{"formula": "MnSi2", "sg": "I4/mcm", "case": "(101) surface, 7.2 Å film", "xc": "DFT (PBE)", "remark": "doubtful", "density of states within about 0.2 eV of the Fermi level [states/eV per atom]": 0.749}
{"formula": "(110)-oriented NiPdSi surface", "sg": "F-43m", "case": "5.9-Å-thick slab", "xc": "DFT (PBEsol)", "density of states within about 0.2 eV of the Fermi level [states/eV per atom]": 0.334}
{"formula": "ZrMo2S6", "sg": "Cm", "xc": "PBE+D3(BJ)", "density of states within about 0.2 eV of the Fermi level [states/eV per atom]": 0.605}
{"formula": "CoNiB2", "sg": "Amm2", "case": "(010) surface, 8.8 Å film", "xc": "DFT-LDA", "density of states within about 0.2 eV of the Fermi level [states/eV per atom]": 0.534}
{"formula": "La3Sc", "case": "slab cut parallel to the (0001) plane, thickness ~8 Å, Lu replacing the outermost La atoms", "xc": "DFT (PBE)", "remark": "doubtful", "density of states within about 0.2 eV of the Fermi level [states/eV per atom]": 1.931}
{"formula": "(101)-oriented copper(II) oxide surface", "sg": "P4_2/mmc", "case": "5.0-Å-thick slab", "xc": "DFT (PBEsol)", "density of states within about 0.2 eV of the Fermi level [states/eV per atom]": 0.641}
{"formula": "(100)-oriented TaW surface", "sg": "Cmmm", "case": "11.1-Å-thick slab", "xc": "DFT-LDA", "density of states within about 0.2 eV of the Fermi level [states/eV per atom]": 1.074}
{"formula": "(100)-oriented Nb3B2 surface", "sg": "P4/mbm", "case": "6.2-Å-thick slab", "xc": "DFT (PBE)", "density of states within about 0.2 eV of the Fermi level [states/eV per atom]": 0.853}
{"formula": "(100)-oriented YFe2Si2 surface", "sg": "I4/mmm", "case": "3.9-Å-thick slab", "xc": "revPBE", "remark": "doubtful", "density of states within about 0.2 eV of the Fermi level [states/eV per atom]": 1.402}
{"formula": "(110)-oriented Heusler Ni2MnIn surface", "case": "8.4-Å-thick slab", "xc": "DFT (PBEsol)", "density of states within about 0.2 eV of the Fermi level [states/eV per atom]": 0.680, "spin polarisation near the Fermi level [%]": -18.20, "largest spin moment on one atom [μB]": 3.616}
{"formula": "(010)-oriented PtCu3 surface", "sg": "C2/m", "case": "6.8-Å-thick slab", "xc": "DFT (PBEsol)", "density of states within about 0.2 eV of the Fermi level [states/eV per atom]": 0.413}
{"formula": "(001)-oriented ordered W0.5Mo0.5 surface", "sg": "P2_1/m", "case": "20.7-Å-thick slab", "xc": "DFT-LDA", "density of states within about 0.2 eV of the Fermi level [states/eV per atom]": 0.630}
{"formula": "(100)-oriented Zr4PtZn surface", "sg": "C2/m", "case": "10.9-Å-thick slab", "xc": "DFT-LDA", "density of states within about 0.2 eV of the Fermi level [states/eV per atom]": 1.166}
{"formula": "(100)-oriented indium surface", "sg": "I4/mmm", "case": "10.1-Å-thick slab", "xc": "rev-vdW-DF2", "remark": "doubtful", "density of states within about 0.2 eV of the Fermi level [states/eV per atom]": 0.590}
{"formula": "Ga2NP", "sg": "R3m", "xc": "DFT (PBEsol)", "density of states within about 0.2 eV of the Fermi level [states/eV per atom]": 0.080}
{"formula": "(101)-oriented LaMn2Si2 surface", "sg": "I4/mmm", "case": "3.7-Å-thick slab", "xc": "BLYP", "density of states within about 0.2 eV of the Fermi level [states/eV per atom]": 0.897, "spin polarisation near the Fermi level [%]": -0.87, "largest spin moment on one atom [μB]": 2.836}